Calculated properties

We ran r2SCAN meta-GGA on Ga incorporated on the Sn sublattice (Ga(Sn)) in Pd-Cu-Sn compound Pd2CuSn in P4/mmm, no. 123 (1 in 8) and found that its density of states within about 0.4 eV of the Fermi level is 0.427 states/eV per atom.
We ran DFT (PBEsol) on a slab model of the (11-20) surface of Y4C2Te (about 7 Å thick (on the ordered crystal's own axes), with Se for the outermost Te) and found that its work function is 2.79 eV.
We ran r2SCAN meta-GGA on the (100) surface plane of W-Co-Pt compound WCoPt2 in I4/mmm, no. 139 (5.7 Å film) and found that its largest spin moment on one atom is 2.024 μB.
We ran DFT-LDA on Br substituting for Se (site 5 of 5) in Hf4S2Se5Te in Pm (1 in 10) (remark: doubtful) and found that its net spin moment of the cell is 0.001 μB and its largest spin moment on one atom is 0.000 μB.
When the scandium rhodium cobalt germanide Sc3RhCo2Ge3 in Amm2, no. 38 is calculated with r2SCAN+rVV10, the density of states within about 0.2 eV of the Fermi level is 0.416 states/eV per atom.
When the (100) ZrCoBC surface in P4/nmm, no. 129 (5.0 Å film) is calculated with vdW-DF3-opt1 (remark: doubtful: it includes the strain energy of another functional's geometry), the surface energy is 3.24 J/m².
When the (10-10) surface plane of Mg-Au-Bi compound Mg6AuBi2 in P-62m, no. 189 (13.2 Å film) is calculated with r2SCAN+SOC (remark: doubtful: it includes the strain energy of another functional's geometry), the surface energy is 0.45 J/m².
We ran vdW-DF-C09 on the (010) surface plane of calcium bismuth oxide CaBi2O4 in C2/m, no. 12 (8.8 Å film) and found that its computed band gap is 1.73 eV.
When Au2Ag7Ga2 in C2/m is calculated with PET-OMAD-S (machine-learned potential), the volume is 16.8 Å³ per atom.
When the (110) surface of Hg2SeTe in I-42d (6.7 Å film) is calculated with HSEsol, the ionization potential is 5.57 eV.
When Pb incorporated on the Mo sublattice (Pb(Mo)) (site 1 of 4) in Ta-Mo compound TaMo3 in P4/mmm, no. 123 (1 in 24) is calculated with r2SCAN meta-GGA, the density of states within about 0.4 eV of the Fermi level is 0.529 states/eV per atom.
We ran DFT (PBEsol) on the Mn-Ni-Sn compound MnNiSn in P63/mmc, no. 194 and found that its net moment is 1.08 μB per atom.
When the (010) FrSeO2F surface in P21/m, no. 11 (13.2 Å film) is calculated with r2SCAN+D3(BJ)-ATM, the electron affinity is 2.83 eV.
We ran rVV10 on vanadium incorporated on the W sublattice (next to 2 S and 4 Se) in TaW3S5Se3 in Pm, no. 6 (1 in 6) and found that its density of states within about 0.4 eV of the Fermi level is 0.322 states/eV per atom.
We ran TM on Zn substituting for In in InNbO4 in Pnc2 (1 in 4) and found that its net spin moment of the cell is 1 μB and its largest spin moment on one atom is 0.138 μB.
When MgS (Fm-3m) is measured, the bulk modulus is 78.9 GPa. When MgS in F-43m is calculated with PBEsol0, the bulk modulus is 62 GPa.
We ran DFT (PBEsol) on BaRa3F8 in Pm-3m and found that its static permittivity is 8.5.
When a neutral Pd-on-Cu antisite in PdCuSn4 in Fmmm (24-atom cell) is calculated with BEEF-vdW, the density of states within about 0.4 eV of the Fermi level is 0.421 states/eV per atom.
When Bi incorporated on the As sublattice (Bi(As)) in BaZrAs2O8 in P-3, no. 147 (1 in 6) is calculated with DD-r2SCANH (remark: doubtful), the computed widest gap near the Fermi level is 5.276 eV.
We ran DFT (PBEsol) on Mg5Ni in P4/mmm and found that its volume is 19.3 Å³ per atom.
When the (010) surface plane of Mg-Y-Au-Zn compound Mg2Y3Au3Zn in Amm2, no. 38 (6.5 Å film) is calculated with BEEF-vdW (remark: doubtful: it includes the strain energy of another functional's geometry), the surface energy is 1.24 J/m².
We ran HSE06 hybrid DFT on Fe substituting for Pd in Pd2CuAl in I4/mmm (6.25% Fe) and found that its density of states within about 0.4 eV of the Fermi level is 0.233 states/eV per atom, its spin polarisation near the Fermi level is -9.98 %, its net spin moment of the cell is 2.413 μB and its largest spin moment on one atom is 2.925 μB.
We ran r2SCAN meta-GGA on Mn incorporated on the Cu sublattice (Mn(Cu)) in iridium copper oxide Ir4Cu3O12 in Im-3, no. 204 (1 in 6) and found that its lattice constant a is 7.384 Å, its mean distance from the doped site to its 4 nearest neighbours is 1.890 Å and its change in volume per atom is 0.958 %.
We ran DFT (PBEsol) on Fe substituting for Co in Hf2CoGe2 in Cmmm (1 in 6) (remark: doubtful: it relaxed to a cell whose proportions differ from the given one's by over 8%) and found that its density of states within about 0.4 eV of the Fermi level is 0.468 states/eV per atom, its spin polarisation near the Fermi level is 0.02 %, its net spin moment of the cell is 0.519 μB and its largest spin moment on one atom is 0.500 μB.